DFT results

According to DFT (r2SCAN), spinel MgCo2O4 has a magnetization M of 0.00 μ_B/atom.
At the DFT (r2SCAN) level, C33 Si31 [P-43m, No. 215] shows a magnetization M of 0.00 μ_B/atom.
At the r²SCAN+rVV10 level, chalcopyrite BeSnP2 shows a magnetization M of 0.00 μ_B/atom.
At the r²SCAN+rVV10 level, Cd1 Ge1 K2 O4 [Pca2_1, No. 29] shows a magnetization M of 0.00 μ_B/atom.
At the r²SCAN+rVV10 level, Ge2TeCl3 [P3m1] shows a magnetization M of 0.00 μ_B/atom.
At the r²SCAN+rVV10 level, ordered LiMgIn0.5Ga1.5AlTe4 [P2_1, No. 4] shows a magnetization M of 0.00 μ_B/atom.
At the DFT (r2SCAN) level, HfW6O12 [R-3] shows a magnetization M of 0.00 μ_B/atom.
According to DFT (r2SCAN), Co2 Si3 Te3 [R-3, No. 148] has a magnetization M of 0.00 μ_B/atom.